Computed values

Formula, Space group, Functional, Result
SiOCl₂, P1̄, hybrid DFT (HSE06), computed electronic band gap 7.1 eV
Cs2Zn3SiP4, C222, r2SCAN shifted to the HSE06 gap, refractive index for 589 nm light polarised parallel to the a-axis 3.10; real part of the refractive index for E ∥ b at 589 nm 2.67; refractive index at 589 nm for light polarized along c 3.09
RhW₃Nb₄, Pmmm, DFT (r2SCAN), R at λ = 450 nm 55 %; R at λ = 550 nm 64 %; R at λ = 633 nm 68 %; R at λ = 650 nm 69 %
YLa₂P₂, P4/mbm, r2SCAN+rVV10, local magnetic moment on La 0.05 μ_B; local magnetic moment on Y 0.08 μ_B
MnCuRbS₂, I4̄m2, DFT (r2SCAN), electron eff. mass (ab plane) 0.74 m₀; electron m* (∥ c) 1.7 m₀
Ba2CaRhO6, Fm-3m, DFT (r2SCAN), ΔE_hull 0.0 meV/atom; crystal binding energy relative to isolated atoms 5.13 eV/atom; crystallographic density Dx 5.87 g/cm³
Pt3TeO8, P63mc, DFT (r2SCAN), electron eff. mass (ab plane) 2.1 m₀; electron m* (∥ c) 0.77 m₀
C₈H₁₂ClN₃O, P1̄, r2SCAN+rVV10, shear modulus μ 6.1 GPa; Young's modulus of elasticity 16.3 GPa; Poisson ratio 0.34; crystallographic density Dx 1.48 g/cm³; bulk modulus under hydrostatic loading 14.2 GPa; universal anisotropy factor AU 3.2
MnYSrS₄, P1̄, DFT (r2SCAN), ⟨q_Bader⟩(Sr) 1.55 e; ⟨q_Bader⟩(Y) 2.03 e; ⟨q_Bader⟩(Mn) 1.26 e; ⟨q_Bader⟩(S) -1.21 e
C₂₂H₂₄CuN₆O₁₀, P1̄, r2SCAN+rVV10, depth of the opposite-spin VBM below the overall VBM 0.13 eV; energy of the other spin channel's band edge above the conduction band minimum 0.58 eV
Cr₃AlMg₂S₈, R3̄m, DFT (r2SCAN), antiferromagnetic ordering temperature 94 K; mean-field ordering temperature 169 K; Curie–Weiss θ 132 K; magnon bandwidth W 48 meV; maximum magnon velocity 2.9 km s⁻¹
NASICON-type SrZr₄P₆O₂₄, -, DFT (r2SCAN), electron band mass 14.00 m₀
Cu3(P2O7)2, P-1, DFT (r2SCAN), electron band mass 22.00 m₀
C₁₄H₁₈Br₂HgN₂, P1̄, r2SCAN+rVV10, splitting of the top two valence bands 0.00 eV
C₁₂H₈Br₂O₂S, C2/c, hybrid DFT (HSE06), computed minimum direct energy gap 4.36 eV; computed electronic band gap Eg with SOC included 4.30 eV
AuSc₄AsSe₂, P2/m, DFT (r2SCAN), L* (CIELAB colour) 66; CIELAB a* 3; b* 4; colour coordinate C* (CIELAB) 5
Mn₂Nb, Fd3̄m, DFT (r2SCAN), unscreened plasma energy of the conduction electrons 1.78 eV; lowest-energy plasmon 9.22 eV; localized surface plasmon resonance quality factor −ε1/ε2 at 633 nm 0.03; solar absorptance of an opaque sample 39 %; VLT (10 nm film) 18 %; average interband contribution to Im(ε) in the 800–2500 nm range 50
Be₂PtNb₂, P4/mbm, DFT (r2SCAN), "optical dielectric constant (real part, 633 nm) 5.3; imaginary part of the dielectric function at 633 nm 28"
K2Ag2HfTe4, C222, r2SCAN+rVV10 shifted to the HSE06 gap, refractive index for 589 nm light polarised parallel to the a-axis 2.83; real part of the refractive index for E ∥ b at 589 nm 2.90; refractive index at 589 nm for light polarized along c 2.77
K8H3Cl4F, R-3m, r2SCAN+rVV10, hole effective mass in the ab plane 17 m₀
RhIn₂K₃O₆, C2/m, hybrid DFT (HSE06), computed electronic band gap 3.3 eV
Zn₄Au₃, R3̄m, DFT (r2SCAN), ⟨q_Bader⟩(Au) -0.76 e; ⟨q_Bader⟩(Zn) 0.57 e
Li4GeRuO6, C2, r2SCAN shifted to the HSE06 gap, RI at 589 nm (vibration direction 5° from a) 2.01; real part of the refractive index for E ∥ b at 589 nm 2.08; refractive index at 589 nm for light polarized nearly perpendicular to the ab plane 2.02
CsCuF5, Immm, DFT (r2SCAN), cell volume per atom 16 Å³ per atom